{"compound": "adsorbed SiClI3 on Ni/Si-terminated NiSi(111)", "method": "detailed balance with unit sticking on r2SCAN+rVV10//rev-vdW-DF2", "remark": "the same calculation in rev-vdW-DF2 missed its lab check on binding energies", "log10 of the desorption rate constant in s⁻¹ at 200 °C": 9.4, "log10 of the desorption rate constant in s⁻¹ at 300 °C": 10.7, "log10 of the desorption rate constant in s⁻¹ at 400 °C": 11.6}
{"compound": "c-In2O3", "system": "Mn-on-In substitution (MnIn), in its lowest form at each charge", "method": "HSE06", "remark": "its two charges lie on unlike sites or axes; not checked against measurements", "(+/0) level relative to the valence band maximum [eV]": 1.87, "pressure coefficient of the (+1/0) transition level relative to the valence band maximum [meV/GPa]": 30, "d(EC − ET)/dp, +1/0 level [meV/GPa]": 7}
{"compound": "wurtzite AlN", "space_group": "P63mc", "system": "Ti on Al's site next to interstitial H, charge 0, Cs symmetry, local vibrational mode: the highest of 3, mainly a stretch of Ti-H", "method": "r2SCAN", "harm. freq. [1/cm]": 1831, "harmonic vibrational frequency of the deuterated defect (H → D) [1/cm]": 1309}
{"compound": "gaseous Mo(CO)5(PH3)", "system": "name: pentacarbonyl(phosphine)molybdenum", "method": "PBE0-D3(BJ)//ωB97X-D3(BJ)", "remark": "not checked against measurements; the ion is at best metastable", "adiabatic electron affinity (AEA) [eV]": 0.64, "anion VDE [eV]": 0.74}
{"compound": "gas-phase reaction Mo(NMe2)6 → Mo(NMe2)5 + NMe2", "method": "PBE0-D3(BJ)", "reactant Mo-N distance to the leaving group [Å]": 2.021, "summed Wiberg-Mayer bond order to the departing ligand": 0.85, "relaxed stretching force constant of the bond being broken [N/m]": 261, "Q_Bader(L), L = leaving ligand, reactant geometry [e]": -0.41, "vertical electronic dissociation energy (unrelaxed fragments) [kJ mol⁻¹]": 242}
{"compound": "gaseous FeCp(CO)2", "system": "name: dicarbonyl(cyclopentadienyl)iron", "method": "B2GP-PLYP-D3(BJ)//ωB97X-D3(BJ)", "remark": "not checked against measurements; spin-contaminated", "vertical IP [eV]": 7.76}
{"compound": "(Zn, Zr)-codoped w-AlN with Zn on 16.7% and Zr on 16.7% of cation sites", "system": "stress-free, one quasi-random Al32Zn8Zr8N48 cell, lowest unconstrained path found for polarization reversal in 48 formula units", "method": "r2SCAN+rVV10", "transition-state volume per cation [Å3]": 22.90, "axial ratio c/a at the transition state": 1.551, "calculated Eg (at the transition state) [eV]": 1.97}
{"compound": "hydroxylated α-Al2O3(0001) slab carrying 15.3 bridging OH groups per square nanometer of surface", "system": "O atom (bonded to W) of intact adsorbed WOF4, coverage 0.73 per nm²", "method": "r2SCAN ΔSCF on r2SCAN+rVV10 geometries", "remark": "not checked against measurements", "O 1s CLS in the initial-state approximation, relative to O bonded to W in isolated WOF4 molecules [eV]": -1.58}
{"compound": "unmodified ruthenium (0001)", "system": "ordered monolayer of the thiol C4H10S (R-SH → RS* + ½ H2, R = butyl), 3.97 molecules per nm², 1 per cell", "method": "optB88-vdW on rev-vdW-DF2 geometries", "remark": "not checked against measurements; noisy by about 0.05 eV", "WF of the uncoated surface [eV]": 5.32}
{"compound": "monoclinic HfO2", "system": "C-on-O substitution adjacent to a Si-on-Hf substitution (CO–SiHf), charge -2, on the O site with 4 Hf at 2.14 to 2.25 Å", "method": "r2SCAN", "net Bader charge of one oxygen atom located 2.1 Å from the centre of the defect [e]": -1.47, "net Bader charge of one oxygen atom located 2.3 Å from the centre of the defect [e]": -1.49, "Bader charge of one O atom 2.6 Å from the defect center (lower value of the 2 types at that distance) [e]": -1.45, "partial charge q from Bader analysis of one O atom 2.6 Å away from the defect center, the higher in signed value of 2 types there [e]": -1.29, "net Bader charge of one oxygen atom located 2.7 Å from the centre of the defect [e]": -1.30, "net Bader charge of one hafnium atom located 2.8 Å from the centre of the defect [e]": 2.52}
{"compound": "m-ZrO2(-111) hydroxylated with 4.5 bridging OH nm⁻²", "system": "reaction O-H* + Mo(MeCp)(CO)2(NO) → O-Mo(CO)2(NO)* + MeCpH (Mo(MeCp)(CO)2(NO) = dicarbonyl(methylcyclopentadienyl)(nitrosyl)molybdenum), 1.33 nm² cell", "method": "r2SCAN+rVV10", "Bader atomic charge of the O atom taking part in the reaction, at the transition state [e]": -1.22, "Bader atomic charge of the H atom taking part in the reaction, at the transition state [e]": 0.34, "Bader atomic charge of the Mo atom taking part in the reaction, at the transition state [e]": 1.69}
{"compound": "the reaction TaNF2* + H* → TaNF* + HF* on N-terminated ε-TaN(10-11)", "method": "harmonic transition-state theory on RPBE//rev-vdW-DF2", "remark": "the saddle is only one stage's, and another may be higher; freeing the products takes more than this barrier; DFT didn't follow the whole path; a reactant or product has no intact minimum", "200 °C forward rate constant per site at unit coverages, log10(k/s⁻¹)": -15.5, "300 °C forward rate constant per site at unit coverages, log10(k/s⁻¹)": -10.2, "400 °C forward rate constant per site at unit coverages, log10(k/s⁻¹)": -6.5}